Crystal & Symmetry & Theory & Result \\
\hline
Ni2Pt & Cmcm & r2SCAN & electrons per atom (filled shells, Ni 3d) 8.8; band centre from the Fermi level (filled shells, Ni 3d) -2.12 eV; electrons per atom (filled shells, Pt 5d) 9.0; band centre from the Fermi level (filled shells, Pt 5d) -3.96 eV \\
Y4PtIn3 & P4/mmm & r2SCAN & electrons per atom (filled shells, Y 4d) 2.1; band centre from the Fermi level (filled shells, Y 4d) -2.31 eV; electrons per atom (filled shells, Pt 5d) 9.0; band centre from the Fermi level (filled shells, Pt 5d) -3.55 eV; electrons per atom (filled shells, In 5s) 1.2; band centre from the Fermi level (filled shells, In 5s) -5.84 eV \\
LaPdAuAl2 & P4/nmm & r2SCAN & electrons per atom (filled shells, La 5d) 2.1; band centre from the Fermi level (filled shells, La 5d) -2.37 eV; electrons per atom (filled shells, La 4f) 0.2; band centre from the Fermi level (filled shells, La 4f) -1.93 eV; electrons per atom (filled shells, Pd 4d) 9.3; band centre from the Fermi level (filled shells, Pd 4d) -3.54 eV \\
BaNb5O13 & Pbcm & r2SCAN & electrons per atom (filled shells, Ba 5p) 5.9; band centre from the Fermi level (filled shells, Ba 5p) -13.79 eV; electrons per atom (filled shells, Nb 4d) 2.5; band centre from the Fermi level (filled shells, Nb 4d) -6.74 eV; electrons per atom (filled shells, O 2p) 4.9; band centre from the Fermi level (filled shells, O 2p) -5.62 eV \\
Zr2TiNi3PdAs4 & Pm & r2SCAN & electrons per atom (filled shells, Pd 4d) 9.2; band centre from the Fermi level (filled shells, Pd 4d) -3.89 eV; electrons per atom (filled shells, As 4s) 1.6; band centre from the Fermi level (filled shells, As 4s) -12.14 eV; electrons per atom (filled shells, As 4p) 3.8; band centre from the Fermi level (filled shells, As 4p) -4.31 eV \\
Fe3(SO4)4·2H2O & P21/c & r2SCAN+U & electrons per atom (filled shells, O 2p) 4.9; band centre from the valence band top (filled shells, O 2p) -4.97 eV \\
C15H18N4O2 & P-1 & r2SCAN+rVV10 & electrons per atom (filled shells, C 2p) 2.8; band centre from the valence band top (filled shells, C 2p) -5.01 eV; electrons per atom (filled shells, H 1s) 0.6; band centre from the valence band top (filled shells, H 1s) -6.09 eV; electrons per atom (filled shells, O 2p) 4.8; band centre from the valence band top (filled shells, O 2p) -4.25 eV \\
Ba(AsF6)2 & P-1 & r2SCAN+rVV10 & electrons per atom (filled shells, F 2p) 5.6; band centre from the valence band top (filled shells, F 2p) -1.73 eV \\